Calculated properties

Calculations on a ruthenium atom occupying a strontium lattice site in cubic SrTiO3 (space group Pm-3m) with DFT-HSE06 yield a nearest-neighbour Ru–O distance, charge state 0 of 1.98 Å, an off-center displacement of Ru (charge state 0) of 1.11 Å, a nearest-neighbour Ru–O distance, charge state -1 of 2.03 Å, an off-center displacement of Ru (charge state -1) of 1.56 Å, a nearest-neighbour Ru–O distance, charge state -2 of 2.09 Å and an off-center displacement of Ru (charge state -2) of 1.64 Å.
With DD-RSH-CAM, we obtain for a ruthenium atom occupying a lead lattice site in ordered PbZr0.5Ti0.5O3 (space group R3m) (at the 3a Wyckoff position with 9 O nearest neighbours, average distance 2.77 Å) (remark: this charge state isn't settled) a nearest-neighbour Ru–O distance, charge state +5 of 1.59 Å, an off-center displacement of Ru (charge state +5) of 1.00 Å, a nearest-neighbour Ru–O distance, charge state +4 of 1.58 Å, an off-center displacement of Ru (charge state +4) of 1.00 Å, a nearest-neighbour Ru–O distance, charge state +1 of 1.94 Å and an off-center displacement of Ru (charge state +1) of 1.32 Å.
With DD-RSH-CAM, we obtain for the ruthenium interstitial in B-Ta2O5 (space group C2/c) a nearest-neighbour Ru–O distance, charge state +6 of 1.84 Å, a nearest-neighbour Ru–O distance, charge state +5 of 1.88 Å, a nearest-neighbour Ru–O distance, charge state +4 of 1.90 Å, a nearest-neighbour Ru–O distance, charge state +3 of 1.95 Å, a nearest-neighbour Ru–O distance, charge state +2 of 2.03 Å and a nearest-neighbour Ru–O distance, charge state +1 of 2.03 Å.
With DFT-r2SCAN, we obtain for a ruthenium atom occupying a lithium lattice site in trigonal LiNbO3 a nearest-neighbour Ru–O distance, charge state +4 of 1.93 Å, an off-center displacement of Ru (charge state +4) of 0.17 Å, a nearest-neighbour Ru–O distance, charge state +3 of 1.97 Å, an off-center displacement of Ru (charge state +3) of 0.20 Å, a nearest-neighbour Ru–O distance, charge state +2 of 2.02 Å and an off-center displacement of Ru (charge state +2) of 0.26 Å.